1. the reaction MoOCl4(g) + CO(g) → Mo(s) + CO2(g) + 2 Cl2(g): ωB97M(2) with measured sublimation enthalpies (remark: the same calculation in ωB97M-V missed its lab check) reaction enthalpy at 298 K 3.15 eV